First-principles data

amorphous InGaZnO4 (cooled at 3 K/ps), nearest metal to an H on metal at an O vacancy holding one H (charge +1); LAK on r²SCAN geometries (remark: such values missed their lab check; a learned potential made the glass; some sites include a lasting rearrangement of the glass); absolute ⁶⁷Zn C_Q (mean of 7 sites where that metal is Zn): 22.6 MHz; ⁶⁷Zn C_Q magnitude (min of 7 Zn sites): 9.7 MHz; maximum absolute nuclear quadrupole coupling constant C_Q of zinc-67 among 7 sites where that atom is zinc: 30.2 MHz; SD (1σ) of abs(C_Q) for ⁶⁷Zn over 7 Zn sites: 7.0 MHz